Computed values

Na2PtH6 (Fm-3m); r2SCAN+rVV10; magnetic moment 0.00 μB per atom
Na3H3Se2S (P3m1); r2SCAN+rVV10; magnetic moment 0.00 μB per atom
Sr7W4O19 (C2/c); r²SCAN; magnetic moment 0.00 μB per atom
AgAsSe (R-3m); r2SCAN+rVV10; magnetic moment 0.00 μB per atom